DFT results

Within DD-PBE0, cubic Rb3TaTe4 (I-43m) (ε_biax = +1.2% in the (001) plane) is found to have a theoretical lowest direct bandgap of 2.561 eV.